| formula | symmetry | case | method | remark | result |
|---|---|---|---|---|---|
| HfIr6Ga5 | Immm | - | r2SCAN meta-GGA | - | lattice parameter a 4.165 Å; length of lattice vector b 6.686 Å; c-axis lattice parameter 12.45 Å |
| (111) Ni$_{3}$Sb surface | Pm$\bar{3}$m | d$_{slab}$ = 8.5 Å | GGA-PBEsol | - | E$_{surf}$ 1.34 J/m2 |
| Y2IrIn | P4/mmm | (110) surface, 9.7 Å film | GGA-PBEsol | - | E$_{surf}$ 1.12 J/m2 |
| Nb$_{2}$WSi$_{3}$C$_{6}$ | P3m1 | $\mathrm{v_{C}}$[0] defect (site 5 of 6), 48-atom cell, chemical potentials of the pure elements | SG4 | doubtful: it includes the strain energy of another functional's geometry | formation enthalpy 0.83 eV |